Compound & System & Functional & Remark & Result \\
\hline
non-crystalline InGaZnO$_{4}$ formed by cooling at 3 kelvin per picosecond & O atom (neighbours Zn at 2.00 Å (which has 5 O), Zn at 2.02 Å (5 O), Zn at 2.05 Å (4 O), In at 2.18 Å (5 O)), quenched, defect-free, sample ID 5, 1 eV broadening applied, energy calibrant: measured ZnO peak & LAK with a full core hole on r²SCAN geometries & not checked against measurements; a learned potential made the glass & peak cross-section of the O K-edge absorption (1st of 3 peaks) 0.84 Mb; peak cross-section of the O K-edge absorption (2nd of 3 peaks) 0.92 Mb; peak cross-section of the O K-edge absorption (3rd of 3 peaks) 0.38 Mb \\
amorphous mixed oxide of indium, gallium and zinc in the atomic proportions 1:3:6 & O atom (neighbours Zn at 1.97 Å (which has 4 O), Zn at 2.04 Å (4 O), In at 2.09 Å (5 O), In at 2.33 Å (6 O); 2.45 Å from the defect) at an O vacancy (charge 0; the missing O was bonded to 1 Ga and 3 Zn; nearest metals Ga at 1.4 Å, Zn at 1.7 Å, Zn at 1.8 Å, Zn at 2.5 Å and Zn at 3.5 Å), 1 eV broadening applied, energy calibrant: measured ZnO peak & LAK with a full core hole on r²SCAN geometries & not checked against measurements; a learned potential made the glass & peak cross-section of the O K-edge absorption (1st of 3 peaks) 1.13 Mb; peak cross-section of the O K-edge absorption (2nd of 3 peaks) 0.64 Mb; peak cross-section of the O K-edge absorption (3rd of 3 peaks) 0.62 Mb \\
a-InZnO (In:Zn = 5:1) & O atom (of a hydroxyl; neighbours In at 2.26 Å (which has 6 O), In at 2.32 Å (5 O), In at 2.41 Å (6 O); H at 0.990 Å; 0.99 Å from the defect) at interstitial H (charge +1; as a hydroxyl; nearest metals In at 2.6 Å, In at 2.7 Å, In at 2.9 Å, In at 3.0 Å and In at 3.2 Å), 1 eV broadening applied, energy calibrant: measured ZnO peak & r²SCAN with a full core hole & not checked against measurements; a learned potential made the glass & peak cross-section of the O K-edge absorption (1st of 3 peaks) 0.89 Mb; peak cross-section of the O K-edge absorption (2nd of 3 peaks) 1.12 Mb; peak cross-section of the O K-edge absorption (3rd of 3 peaks) 1.04 Mb \\
a-GaZnO (Ga:Zn = 1:2) & O atom (neighbours Ga at 1.83 Å (which has 4 O), Zn at 1.92 Å (4 O), Zn at 1.98 Å (5 O), Zn at 2.47 Å (5 O)), quenched, defect-free, sample ID 4, 1 eV broadening applied, energy calibrant: measured ZnO peak & LAK with a full core hole on r²SCAN geometries & not checked against measurements; a learned potential made the glass & peak cross-section of the O K-edge absorption (1st of 3 peaks) 1.10 Mb; peak cross-section of the O K-edge absorption (2nd of 3 peaks) 0.95 Mb; peak cross-section of the O K-edge absorption (3rd of 3 peaks) 0.42 Mb \\
a-InGaO (In:Ga = 1:2) & O atom (neighbours Ga at 1.88 Å (which has 4 O), Ga at 1.90 Å (4 O), Ga at 1.91 Å (4 O); 2.08 Å from the defect) at an O vacancy (charge +2; the missing O was bonded to 3 Ga; nearest metals Ga at 2.0 Å, Ga at 2.1 Å, Ga at 2.2 Å, In at 3.2 Å and Ga at 3.7 Å), 1 eV broadening applied, energy calibrant: measured ZnO peak & LAK with a full core hole on r²SCAN geometries & not checked against measurements; a learned potential made the glass; includes a lasting rearrangement of the glass & peak cross-section of the O K-edge absorption (1st of 3 peaks) 1.16 Mb; peak cross-section of the O K-edge absorption (2nd of 3 peaks) 1.06 Mb; peak cross-section of the O K-edge absorption (3rd of 3 peaks) 0.43 Mb \\
amorphous In-Ga oxide (In:Ga = 1:5) & O atom (neighbours Ga at 1.85 Å (which has 4 O), Ga at 1.92 Å (5 O), Ga at 1.98 Å (5 O)), defect-free, quenched sample 1, 1 eV broadening, energy scale calibrated to ZnO's measured peak & r²SCAN with half a core hole & not checked against measurements; a learned potential made the glass & peak cross-section of the O K-edge absorption (1st of 3 peaks) 1.12 Mb; peak cross-section of the O K-edge absorption (2nd of 3 peaks) 1.02 Mb; peak cross-section of the O K-edge absorption (3rd of 3 peaks) 0.82 Mb \\
amorphous In-Ga-Zn oxide (In:Ga:Zn = 1:4:1) & O atom (neighbours Ga at 1.86 Å (which has 4 O), Ga at 1.88 Å (4 O), Ga at 1.92 Å (4 O)), defect-free, quenched sample 2, 1 eV broadening, energy scale calibrated to ZnO's measured peak & r²SCAN with a full core hole & not checked against measurements; a learned potential made the glass & peak cross-section of the O K-edge absorption (1st of 3 peaks) 1.18 Mb; peak cross-section of the O K-edge absorption (2nd of 3 peaks) 1.03 Mb; peak cross-section of the O K-edge absorption (3rd of 3 peaks) 0.51 Mb \\
amorphous In-Ga-Zn oxide (In:Ga:Zn = 2:1:3) & O atom (neighbours Ga at 1.91 Å (which has 4 O), In at 2.16 Å (6 O), In at 2.19 Å (6 O), In at 2.30 Å (6 O)), defect-free, quenched sample 6, 1 eV broadening, energy scale calibrated to ZnO's measured peak & r²SCAN with half a core hole & not checked against measurements; a learned potential made the glass & peak cross-section of the O K-edge absorption (1st of 2 peaks) 0.81 Mb; peak cross-section of the O K-edge absorption (2nd of 2 peaks) 1.13 Mb \\
a-GaZnO (Ga:Zn = 1:5) & O atom (neighbours Zn at 2.00 Å (which has 4 O), Zn at 2.01 Å (4 O), Zn at 2.05 Å (4 O), Zn at 2.06 Å (4 O); 2.86 Å from the defect) at an O vacancy (charge +2; the missing O was bonded to 1 Ga and 3 Zn; nearest metals Zn at 2.2 Å, Zn at 2.4 Å, Zn at 2.8 Å, Ga at 2.9 Å and Ga at 3.1 Å), 1 eV broadening applied, energy calibrant: measured ZnO peak & r²SCAN with a full core hole & not checked against measurements; a learned potential made the glass; includes a lasting rearrangement of the glass & peak cross-section of the O K-edge absorption (1st of 3 peaks) 0.77 Mb; peak cross-section of the O K-edge absorption (2nd of 3 peaks) 1.13 Mb; peak cross-section of the O K-edge absorption (3rd of 3 peaks) 0.48 Mb \\
a-InGaO (In:Ga = 2:1) & O atom (neighbours Ga at 1.80 Å (which has 4 O), In at 2.07 Å (5 O), In at 2.32 Å (5 O)), quenched, defect-free, sample ID 3, 1 eV broadening applied, energy calibrant: measured ZnO peak & LAK with a full core hole on r²SCAN geometries & not checked against measurements; a learned potential made the glass & peak cross-section of the O K-edge absorption (1st of 4 peaks) 0.78 Mb; peak cross-section of the O K-edge absorption (2nd of 4 peaks) 0.75 Mb; peak cross-section of the O K-edge absorption (3rd of 4 peaks) 0.80 Mb; peak cross-section of the O K-edge absorption (4th of 4 peaks) 0.44 Mb \\
a-GaZnO (Ga:Zn = 5:1) & O atom (of a hydroxyl; neighbours Ga at 1.89 Å (which has 4 O), Ga at 1.94 Å (4 O); H at 0.968 Å; 0.97 Å from the defect) at interstitial H (charge +1; as a hydroxyl; nearest metals Ga at 2.5 Å, Ga at 2.6 Å, Ga at 3.1 Å, Ga at 3.4 Å and Ga at 3.5 Å), 1 eV broadening applied, energy calibrant: measured ZnO peak & LAK with a full core hole on r²SCAN geometries & not checked against measurements; a learned potential made the glass & peak cross-section of the O K-edge absorption (1st of 4 peaks) 2.18 Mb; peak cross-section of the O K-edge absorption (2nd of 4 peaks) 0.64 Mb; peak cross-section of the O K-edge absorption (3rd of 4 peaks) 0.54 Mb; peak cross-section of the O K-edge absorption (4th of 4 peaks) 0.42 Mb \\
amorphous In-Ga-Zn oxide (In:Ga:Zn = 10:1:1) & O atom (of a hydroxyl; neighbours In at 2.16 Å (which has 5 O), In at 2.29 Å (6 O), In at 2.46 Å (6 O); H at 0.972 Å; 0.97 Å from the defect) at interstitial H (charge +1; as a hydroxyl; nearest metals In at 2.7 Å, In at 2.7 Å, In at 2.7 Å, In at 3.2 Å and In at 3.2 Å), 1 eV broadening, energy scale calibrated to ZnO's measured peak & r²SCAN with half a core hole & not checked against measurements; a learned potential made the glass; the structure isn't a minimum in HSE06 & peak cross-section of the O K-edge absorption (1st of 2 peaks) 1.43 Mb; peak cross-section of the O K-edge absorption (2nd of 2 peaks) 0.50 Mb \\
a-InGaO (In:Ga = 1:1) & mean spectrum of 8 random O atoms, quenched, defect-free, sample ID 7, 1 eV broadening applied, energy calibrant: measured ZnO peak & r²SCAN with half a core hole & not checked against measurements; a learned potential made the glass & peak cross-section of the O K-edge absorption (1st of 2 peaks) 0.98 Mb; peak cross-section of the O K-edge absorption (2nd of 2 peaks) 0.91 Mb \\
a-InZnO (In:Zn = 1:2) & O atom (neighbours Zn at 1.95 Å (which has 4 O), Zn at 1.98 Å (4 O), In at 2.09 Å (5 O), In at 2.21 Å (5 O)), quenched, defect-free, sample ID 3, 1 eV broadening applied, energy calibrant: measured ZnO peak & LAK with a full core hole on r²SCAN geometries & not checked against measurements; a learned potential made the glass & peak cross-section of the O K-edge absorption (1st of 4 peaks) 0.73 Mb; peak cross-section of the O K-edge absorption (2nd of 4 peaks) 0.83 Mb; peak cross-section of the O K-edge absorption (3rd of 4 peaks) 0.80 Mb; peak cross-section of the O K-edge absorption (4th of 4 peaks) 0.41 Mb \\
amorphous mixed oxide of indium, gallium and zinc in the atomic proportions 1:1:2 & O atom (neighbours Zn at 1.88 Å (which has 3 O), Zn at 1.93 Å (5 O), Zn at 1.94 Å (4 O); 3.32 Å from the defect) at an O vacancy (charge 0; the missing O was bonded to 2 In and 2 Zn; nearest metals Zn at 1.7 Å, In at 2.0 Å, In at 2.1 Å, Zn at 2.4 Å and In at 3.2 Å), 1 eV broadening applied, energy calibrant: measured ZnO peak & r²SCAN with a full core hole & not checked against measurements; a learned potential made the glass & peak cross-section of the O K-edge absorption (1st of 3 peaks) 0.88 Mb; peak cross-section of the O K-edge absorption (2nd of 3 peaks) 0.76 Mb; peak cross-section of the O K-edge absorption (3rd of 3 peaks) 0.52 Mb \\
amorphous mixed oxide of indium, gallium and zinc in the atomic proportions 3:1:2 & O atom (of a hydroxyl; neighbours Zn at 1.92 Å (which has 4 O), Zn at 2.03 Å (5 O), Zn at 2.15 Å (4 O); H at 0.973 Å; 0.97 Å from the defect) at interstitial H (charge +1; as a hydroxyl; nearest metals Zn at 2.4 Å, Zn at 2.5 Å, Zn at 2.7 Å, Zn at 2.8 Å and Ga at 3.1 Å), 1 eV broadening applied, energy calibrant: measured ZnO peak & r²SCAN with a full core hole & not checked against measurements; a learned potential made the glass & peak cross-section of the O K-edge absorption (1st of 2 peaks) 1.78 Mb; peak cross-section of the O K-edge absorption (2nd of 2 peaks) 0.64 Mb \\
amorphous mixed oxide of indium, gallium and zinc in the atomic proportions 3:2:1 & O atom (of a hydroxyl; neighbours In at 2.07 Å (which has 5 O), In at 2.14 Å (6 O); H at 0.976 Å; 0.98 Å from the defect) at interstitial H (charge +1; as a hydroxyl; nearest metals In at 2.6 Å, Ga at 2.6 Å, In at 2.8 Å, In at 3.1 Å and In at 3.1 Å), 1 eV broadening applied, energy calibrant: measured ZnO peak & r²SCAN with half a core hole & not checked against measurements; a learned potential made the glass; includes a lasting rearrangement of the glass & peak cross-section of the O K-edge absorption (1st of 2 peaks) 0.59 Mb; peak cross-section of the O K-edge absorption (2nd of 2 peaks) 1.48 Mb \\
amorphous In-Ga-Zn oxide (In:Ga:Zn = 1:3:2) & mean spectrum of 8 random O atoms, defect-free, quenched sample 8, 1 eV broadening, energy scale calibrated to ZnO's measured peak & r²SCAN with a full core hole & not checked against measurements; a learned potential made the glass & peak cross-section of the O K-edge absorption (1st of 3 peaks) 1.06 Mb; peak cross-section of the O K-edge absorption (2nd of 3 peaks) 0.93 Mb; peak cross-section of the O K-edge absorption (3rd of 3 peaks) 0.37 Mb \\
amorphous In-Zn oxide (In:Zn = 2:1) & O atom (neighbours In at 2.15 Å (which has 6 O), In at 2.16 Å (5 O), In at 2.22 Å (6 O), Zn at 2.39 Å (5 O)), defect-free, quenched sample 5, 1 eV broadening, energy scale calibrated to ZnO's measured peak & LAK with a full core hole on r²SCAN geometries & not checked against measurements; a learned potential made the glass & peak cross-section of the O K-edge absorption (1st of 3 peaks) 1.01 Mb; peak cross-section of the O K-edge absorption (2nd of 3 peaks) 0.67 Mb; peak cross-section of the O K-edge absorption (3rd of 3 peaks) 0.44 Mb \\
amorphous mixed oxide of indium, gallium and zinc in the atomic proportions 4:1:1 & mean spectrum of 56 random O atoms, without defects, with a broadening of 1 eV, energy calibration based on the measured peak position of ZnO & r²SCAN with half a core hole & not checked against measurements; a learned potential made the glass & peak cross-section of the O K-edge absorption (1st of 2 peaks) 0.92 Mb; peak cross-section of the O K-edge absorption (2nd of 2 peaks) 0.90 Mb \\
amorphous mixed oxide of indium, gallium and zinc in the atomic proportions 2:3:1 & O atom (neighbours Zn at 1.98 Å (which has 5 O), In at 2.14 Å (6 O), In at 2.22 Å (4 O), In at 2.35 Å (6 O); 3.53 Å from the defect) at an O vacancy (charge 0; the missing O was bonded to 1 In, 1 Ga and 1 Zn; nearest metals In at 1.8 Å, Ga at 2.0 Å, Zn at 2.2 Å, In at 3.3 Å and In at 3.5 Å), 1 eV broadening applied, energy calibrant: measured ZnO peak & LAK with a full core hole on r²SCAN geometries & not checked against measurements; a learned potential made the glass; includes a lasting rearrangement of the glass & peak cross-section of the O K-edge absorption (1st of 2 peaks) 1.19 Mb; peak cross-section of the O K-edge absorption (2nd of 2 peaks) 0.63 Mb \\
a-GaZnO (Ga:Zn = 1:1) & O atom (neighbours Ga at 1.84 Å (which has 4 O), Zn at 1.90 Å (4 O), Zn at 1.92 Å (5 O)), quenched, defect-free, sample ID 4, 1 eV broadening applied, energy calibrant: measured ZnO peak & LAK with a full core hole on r²SCAN geometries & not checked against measurements; a learned potential made the glass & peak cross-section of the O K-edge absorption (1st of 3 peaks) 1.08 Mb; peak cross-section of the O K-edge absorption (2nd of 3 peaks) 1.11 Mb; peak cross-section of the O K-edge absorption (3rd of 3 peaks) 0.46 Mb \\
amorphous Ga2O3 & O atom (of a hydroxyl; neighbours Ga at 1.88 Å (which has 4 O), Ga at 1.96 Å (6 O); H at 0.978 Å; 0.98 Å from the defect) at interstitial H (charge +1; as a hydroxyl; nearest metals Ga at 2.4 Å, Ga at 2.5 Å, Ga at 2.5 Å, Ga at 2.6 Å and Ga at 3.0 Å), 1 eV broadening, energy scale calibrated to ZnO's measured peak & r²SCAN with half a core hole & not checked against measurements; a learned potential made the glass & peak cross-section of the O K-edge absorption (1st of 3 peaks) 1.07 Mb; peak cross-section of the O K-edge absorption (2nd of 3 peaks) 1.22 Mb; peak cross-section of the O K-edge absorption (3rd of 3 peaks) 1.23 Mb \\